DFT results

O vacancy with added NH near the interface of amorphous La2O3 on amorphous SiO2, 0.5 Å into the a-La2O3 from interface 1
functional: HSE06
remark: one site in one model; a metastable level; the passivant doesn't stay bonded at the defect; an unsure charge correction; its depth differs with its charge; this method missed its lab check
thermodynamic transition level ε(+3/+2) relative to the valence band maximum of amorphous La2O3: 1.80 eV